DFT results

According to rev-vdW-DF2//r2SCAN+rVV10, the reaction Si-H* + MoF6 → Si-MoF5* + HF on H-terminated Si0.5Ge0.5(100)-(2×1) (one H per dimer atom) (A = 1.22 nm² per cell) (remark: not checked against measurements; one random arrangement of the alloy) has an overall reaction energy, separated reactants to separated products of 0.40 eV. According to HSE06-D3(BJ)//r2SCAN+rVV10 with a ωB97M-V cluster correction, the reaction Cl* + MoOCl4 → MoOCl5* (bound by one of its O in the place of that Cl) on Si(100)-(2×1), with one Cl on each dimer atom (1.18 nm² cell) (remark: not checked against measurements) has a reaction energy to the adsorbed products, relative to the separated reactants of 0.49 eV. According to r2SCAN+rVV10, the reaction WCl5 → WCl4* + Cl* at a full inhibitor layer of butanethiol (bound by BuSH → C4H9S* + ½ H2; 6.1 per nm²) on clean (110) facet of W (A = 1.48 nm² per cell) (remark: not checked against measurements; the inhibitors move aside, over an unknown barrier) has a reaction energy to the adsorbed products, relative to the separated reactants of 0.24 eV. According to r2SCAN+rVV10, the reaction Ru(tmm)(CO)3 → Ru(tmm)(CO)2* + CO* (Ru(tmm)(CO)3 = tricarbonyl(trimethylenemethane)ruthenium) at a full inhibitor layer of diethyl disulfide (bound by Et2S2 → 2 C2H5S*; 2.5 per nm²), less one molecule per cell, on clean (0001) facet of Ru (A = 1.57 nm² per cell) (remark: not checked against measurements; the inhibitors move aside, over an unknown barrier) has a reaction energy to the adsorbed products, relative to the separated reactants of -3.60 eV. According to r2SCAN+rVV10, the reaction Co(C5H5)(CO)* + H2 → Co(C5H5)(CO)(H2) (which leaves the surface, with the co-reactant's H-H bond parted) on amorphous Si3N4 with 4.3 NH2 and 4.3 NH per nm², carrying the product of CoCp(CO)2 → Co(C5H5)(CO)* + CO (A = 1.16 nm² per cell) (remark: not checked against measurements; a structure isn't fully relaxed; its edge-sharing tetrahedra may be unusually reactive; one patch of a glass that a learned potential made; the precursor's own reaction is doubtful; the slab has a lower form) has a reaction energy to the adsorbed products, relative to the separated reactants of -0.25 eV, an overall reaction energy, separated reactants to separated products of 0.30 eV and a desorption energy E_des of the gas-phase product of 0.55 eV. At the rev-vdW-DF2//r2SCAN+rVV10 level, the reaction [C6H5N]H* + Si2Cl6 → [C6H5N]Si(SiCl3)Cl2* + HCl at a full inhibitor layer of aniline (bound by aniline → C6H6N* + ½ H2; 4.5 per nm²), less one molecule per cell, on clean (100) surface of TiN (A = 1.78 nm² per cell) (remark: not checked against measurements) shows an overall reaction energy, separated reactants to separated products of 1.33 eV. According to r2SCAN+rVV10, the reaction Ru(acac)3 → Ru(acac)2* + acac* (Ru(acac)3 = tris(acetylacetonato)ruthenium) on a-HfO2 slab with 6.7 surface OH per nm² (A = 2.39 nm² per cell) (remark: not checked against measurements; one patch of a glass that a learned potential made) has a reaction energy to the adsorbed products, relative to the separated reactants of -0.92 eV. At the r2SCAN+rVV10 level, the reaction O-[C3H9Si]* + Cu(hfac)2 → O-Cu(hfac)* + [C3H9Si]hfac (Cu(hfac)2 = bis(hexafluoroacetylacetonato)copper) at a full inhibitor layer of (dimethylamino)trimethylsilane (bound by SiMe3(NMe2) + H* → SiC3H9* + C2H7N; 2.8 per nm²), less one molecule per cell, on amorphous SiO2 with 4.1 OH per nm² (1.45 nm² cell) (remark: not checked against measurements; one patch of a glass that a learned potential made; the slab has a lower form) shows a reaction energy to the adsorbed products, relative to the separated reactants of 0.69 eV and an overall reaction energy, separated reactants to separated products of 1.41 eV. According to r2SCAN+rVV10, the reaction O-H* + MoCl5 → O-MoCl4* + HCl at a full inhibitor layer of FC6H4NH2 (bound by FC6H4NH2 + OH* → C6H5NF* + H2O; 3.6 per nm²) on a-Al2O3 slab with 7.2 surface OH per nm² (A = 1.11 nm² per cell) (remark: not checked against measurements; one patch of a glass that a learned potential made; the slab has a lower form) has an overall reaction energy, separated reactants to separated products of 0.11 eV. According to r2SCAN+rVV10, the reaction Mo(CO)6 → Mo(CO)6* (between the inhibitors) at a full inhibitor layer of iodoethane (bound by EtI → C2H5* + I*; 2.6 per nm²) on clean (110) facet of Mo (A = 1.54 nm² per cell) (remark: not checked against measurements; the inhibitors move aside, over an unknown barrier) has a reaction energy to the adsorbed products, relative to the separated reactants of -2.69 eV. According to RPBE//r2SCAN+rVV10, the reaction C6H9* + H2O → BuCCH + OH* at a full inhibitor layer of 1-hexyne (bound by BuCCH → C6H9* + ½ H2; 6.1 per nm²) on bare Cu(111) (1.48 nm² cell) (remark: r2SCAN+rVV10 missed its lab check on layers' densities and losses; other bonds change too) has an overall reaction energy, separated reactants to separated products of 0.15 eV and a desorption energy E_des of the gas-phase product of -1.28 eV. At the HSE06-D3(BJ)//r2SCAN+rVV10 level, the reaction [C4H9O3P]H* + Hf(NMe2)4 → [C4H9O3P]Hf(NMe2)3* + HNMe2 (Hf(NMe2)4 = tetrakis(dimethylamido)hafnium) at a full inhibitor layer of butylphosphonic acid (bound by BuPO3H2 + OH* → PC4H10O3* + H2O; 1.4 per nm²) on OH-terminated a-WO3 (4.1 OH/nm²) as a model for tungsten native oxide (A = 1.46 nm² per cell) (remark: not checked against measurements; its electronic state is in doubt; may be too low, as electrons probably enter the slab's coarsely sampled conduction band; one patch of a glass that a learned potential made) shows a reaction energy to the adsorbed products, relative to the separated reactants of -2.11 eV and an overall reaction energy, separated reactants to separated products of -1.26 eV. According to optB88-vdW//r2SCAN+rVV10, the reaction Hf(NMe2)4 → Hf(NMe2)3* + NMe2* (Hf(NMe2)4 = tetrakis(dimethylamido)hafnium) at a full inhibitor layer of pyridine (bound by pyridine → C5H4N* + H*; 2.0 per nm²) on a-MoO3 surface (4.1 OH nm⁻²) representing the native oxide of molybdenum (A = 1.46 nm² per cell) (remark: not checked against measurements; a structure isn't fully relaxed; a surface atom is drawn up, over an unknown barrier; one patch of a glass that a learned potential made) has a reaction energy to the adsorbed products, relative to the separated reactants of -2.01 eV. At the optB88-vdW//r2SCAN+rVV10 level, the reaction Ru(tmm)(CO)3 → C7H5O3Ru* + H* (by C-H scission; Ru(tmm)(CO)3 = tricarbonyl(trimethylenemethane)ruthenium) at a full inhibitor layer of butylphosphonic acid (bound by BuPO3H2 → PC4H10O3* + ½ H2; 5.4 per nm²), less one molecule per cell, on clean (0001) facet of Co (A = 1.47 nm² per cell) (remark: not checked against measurements; the inhibitors move aside, over an unknown barrier) shows a reaction energy to the adsorbed products, relative to the separated reactants of 1.62 eV. At the rev-vdW-DF2//r2SCAN+rVV10 level, the reaction O-[C3H9Si]* + Hf(NMe2)4 → O-Hf(NMe2)3* + [C3H9Si]NMe2 (Hf(NMe2)4 = tetrakis(dimethylamido)hafnium) at a full inhibitor layer of (dimethylamino)trimethylsilane (bound by SiMe3(NMe2) + H* → SiC3H9* + C2H7N; 2.8 per nm²), less one molecule per cell, on OH-terminated wurtzite ZnO(0001) with a bridging hydroxyl density of 5.6 nm⁻² (A = 1.44 nm² per cell) (remark: not checked against measurements; the polar slab has an unscreened field) shows a reaction energy to the adsorbed products, relative to the separated reactants of -0.16 eV and an overall reaction energy, separated reactants to separated products of -1.12 eV. At the RPBE//r2SCAN+rVV10 level, the reaction Ru(EtCp)(NC4H4) → C11H12NRu* + H* (by C-H scission; Ru(EtCp)(NC4H4) = (ethylcyclopentadienyl)(pyrrolyl)ruthenium) on clean (111) facet of Pt (A = 1.07 nm² per cell) (remark: not checked against measurements; its electronic state is in doubt) shows an E(adsorbed products) − E(separated reactants), with the surface annealed of 0.19 eV. According to r2SCAN+rVV10, the reaction Mo(PhEt)2 → C16H19Mo* + H* (by C-H scission; Mo(PhEt)2 = bis(ethylbenzene)molybdenum) on bare C54-phase TiSi2(001) (A = 1.57 nm² per cell) (remark: not checked against measurements; a structure isn't fully relaxed; the slab has a lower form) has a reaction energy to the adsorbed products, relative to the separated reactants of -3.01 eV. At the optB88-vdW//r2SCAN+rVV10 level, the reaction Si-H* + Hf(MeCp)2Me(OMe) → Si-OMe* + HfH(MeCp)2Me (Hf(MeCp)2Me(OMe) = methoxo(methyl)bis(methylcyclopentadienyl)hafnium) on fully H-covered 4H-SiC(0001) with one adatom on each top Si site (A = 0.98 nm² per cell) (remark: not checked against measurements; on the hexagonally stacked one of this polytype's two terraces) shows a reaction energy to the adsorbed products, relative to the separated reactants of -0.37 eV, an overall reaction energy, separated reactants to separated products of 0.52 eV and a desorption energy E_des of the gas-phase product of 0.89 eV. At the rev-vdW-DF2//r2SCAN+rVV10 level, the reaction MoCl5 → MoCl4* + Cl* at a full inhibitor layer of butylphosphonic acid (bound by BuPO3H2 → PC4H10O3* + ½ H2; 5.2 per nm²), less one molecule per cell, on uncovered cubic TaN(100) in a distorted form (A = 1.54 nm² per cell) (remark: not checked against measurements; its electronic state is in doubt; the ideal slab's distortion is peculiar to this cell; the reference layer relaxed to a lower form) shows a reaction energy to the adsorbed products, relative to the separated reactants of -1.79 eV. At the rev-vdW-DF2//r2SCAN+rVV10 level, the reaction Ru(C5H5)Et(CO)* + H2 → RuH(C5H5)(CO)* + C2H6 on AlN(0001), with NH2 on three in four of the top Al atoms and NH3 on the rest, carrying the product of RuCpEt(CO)2 → Ru(C5H5)Et(CO)* + CO (A = 1.00 nm² per cell) (remark: not checked against measurements; other bonds change too; the gaseous product is hardly bound there; the polar slab has an unscreened field; the precursor's own reaction is doubtful) shows a reaction energy to the adsorbed products, relative to the separated reactants of -0.52 eV.